| Crystal | Symmetry | Case | Method | Magnetization M [Bohr magnetons per atom] | experiment |
|---|---|---|---|---|---|
| tetragonal Rb$_2$MnCl$_5$Br | I4mm | - | SCAN+rVV10 | 0.3 | - |
| NiAs-type CrTe | P63/mmc | - | BEEF-vdW | 2.0 | saturation moment per atom 1.2 μB (extrapolated to 0 K) |
| trigonal VSnS$_2$Se$_2$ | P$\bar{3}$m1 | (0001) in-plane biaxial strain of +2%, no out-of-plane cell relaxation | OFR2 | 0.2 | - |
| orthorhombic MoCo$_2$ | Immm | - | r2SCAN | 0.8 | - |
| tetragonal ScMnAsO | P4/nmm | biaxially strained by +0.5% in the (001) plane | HSE06 | 1.2 | - |
| VTl2F4 | I4/mmm | +0.8% biaxial strain in the (001) plane | PBEsol | 0.4 | - |
| MnAlF5 | Immm | +2.4% biaxial strain in the (100) plane | r2SCAN+rVV10 | 0.7 | - |
| rhombohedral MnZrF$_6$ | R$\bar{3}$ | in the unit cell of MnVF$_6$ | LDA | 0.6 | - |